Calculated properties

## CaTi2TeO8 [C2/m]
r2SCAN results
calculated smallest valence-to-conduction band separation at the same k-point: 2.97 eV
calculated band gap including spin-orbit coupling: 2.58 eV

## C10H16ClNO [P2_1, monoclinic]
HSE06 results
calculated smallest valence-to-conduction band separation at the same k-point: 5.17 eV
calculated band gap including spin-orbit coupling: 5.17 eV

## SnAu2CaS4 [I222, orthorhombic]
HSE06 results
calculated smallest valence-to-conduction band separation at the same k-point: 2.44 eV
calculated band gap including spin-orbit coupling: 1.82 eV
calculated direct band gap with SOC: 2.36 eV

## FeCuPb2Sr2O6 [Pmc2_1, orthorhombic]
HSE06 results
calculated smallest valence-to-conduction band separation at the same k-point: 2.78 eV
calculated band gap including spin-orbit coupling: 2.09 eV

## CaMoF6 [R-3]
GW (G₀W₀@r2SCAN) results
calculated smallest valence-to-conduction band separation at the same k-point: 4.13 eV
calculated band gap including spin-orbit coupling: 3.93 eV
separation of the spin-resolved valence band edges Ev↑ and Ev↓: 4.53 eV
energy separation between the spin-up and spin-down conduction band minima: 0.86 eV
quasiparticle renormalization factor Z at the VBM: 0.78
CBM quasiparticle weight Z: 0.79

## α-Zn2BaP2
HSE06 results
calculated smallest valence-to-conduction band separation at the same k-point: 0.94 eV
calculated band gap including spin-orbit coupling: 0.93 eV

## CuAlP2S6 [R3]
HSE06 results
calculated smallest valence-to-conduction band separation at the same k-point: 3.37 eV
calculated band gap including spin-orbit coupling: 3.22 eV

## Ce2OSBr2 [Pmc2_1, orthorhombic]
HSE06 results
calculated smallest valence-to-conduction band separation at the same k-point: 2.62 eV

## ScCuTe2 [P-42_1m, tetragonal]
HSE06 results
calculated smallest valence-to-conduction band separation at the same k-point: 0.99 eV
calculated band gap including spin-orbit coupling: 0.69 eV
calculated direct band gap with SOC: 0.73 eV

## UCa4K2Si4O16 [P-1, triclinic]
r2SCAN results
calculated smallest valence-to-conduction band separation at the same k-point: 2.32 eV
calculated band gap including spin-orbit coupling: 2.22 eV

## La3MnWO6S3 [P63/m]
HSE06 results
calculated smallest valence-to-conduction band separation at the same k-point: 0.82 eV
calculated band gap including spin-orbit coupling: 0.80 eV

## C13H12N4O [P2_1, monoclinic]
HSE06 results
calculated smallest valence-to-conduction band separation at the same k-point: 4.61 eV
calculated band gap including spin-orbit coupling: 4.54 eV